DFT results

When an additional N atom in a-W64B20N16 (one amorphous cell, energetically most favourable site, W 2.00 Å, W 2.05 Å, W 2.12 Å, W 2.13 Å, W 2.23 Å nearby, zero-point energy excluded) is calculated with RPBE on rescaled r²SCAN geometries (remark: not checked against measurements; a learned potential made the glass), the incorporation energy per atom at the most stable site (N2 gas reference) is -0.41 eV.

When the reaction Ge-O-H* + SiH3(NiPr2) → Ge-O-SiH3* + HNiPr2 (next cycle's ligand exchange; following O-H* + GeCl4 → O-GeCl3* + HCl and then O-GeCl3* + H2O → O-GeCl2(OH)* + HCl and then O-GeCl2(OH)* + H2O → O-GeCl(OH)2* + HCl and then O-GeCl(OH)2* + H2O → O-Ge(OH)3* + HCl; the grafted Ge is bonded to one O of the surface) on SiO2(101) (α-cristobalite, 4.9 single silanols/nm²) (1.63 nm² surface cell) is calculated with r²SCAN+rVV10 (remark: the saddle covers only a later part of the step), the TS bond length of the new H-N bond is 1.03 Å, the TS bond length of the new Si-O bond is 2.30 Å, the TS bond length of the new H-O bond is 1.02 Å, the transition-state O-H bond length, shorter of the two bonds broken is 1.59 Å, the transition-state O-H bond length, longer of the two bonds broken is 1.87 Å and the TS bond length of the scissile Si-N bond is 1.89 Å.

When Si diffusion along the coincidence interface of Ir(111) with Si-terminated 3C-SiC(111) (4:3 lattice match, 30° rotation, strains of 1.9% and 1.9% in SiC) is calculated with RPBE (remark: the same calculation in r2SCAN missed its lab check; an idealized interface), the [-101] diffusion activation energy, migration plus any defect formation is 2.99 eV, the [1-21] diffusion activation energy, migration plus any defect formation is 2.99 eV, the activation energy difference relative to bulk diffusion, along the easiest direction is 0.00 eV and the Qgb,min − Q_bulk + E_seg is -0.62 eV.

We ran HSE06-D3(BJ)//r²SCAN+rVV10 on the etch reaction ZrO2(s) + 4 CH3OH(g) → Zr(OCH3)4(g) + 2 H2O(g) of bulk ZrO2 crystal [P21/c] (remark: only r2SCAN+rVV10 has a lab check's verdict) and found that its ΔE_rxn per atom removed (overall reaction) is 1.90 eV.